Simulation summary

DFT-PBEsol predicts that Sn(Si)^{0} in GeSiSn2 [R3m, rhombohedral] (28-atom cell, from the pure elements) (remark: doubtful: it includes the strain energy of another functional's geometry) has a formation enthalpy of -0.4 eV. DFT-PBEsol predicts that CsCl-type MnRh (110) (12.7 Å film) has an average nearest-neighbor distance ⟨dNN⟩ of 2.557 Å, a slab thickness between the outermost nuclei of 10.72 Å and a shortest interatomic contact of 2.488 Å.